Calculated properties

[r2SCAN+rVV10] Cl-adsorbed Al(111) (θ = 7.3 Cl/nm², initially adsorbate-free surface), reaction Cl(g) → Cl(surface), 0.83 nm² surface cell (remark: this method missed its lab check; a rebuilt layer, which a real surface needn't reach): average ΔE of reaction over the coverage range from zero to the present coverage = -3.66 eV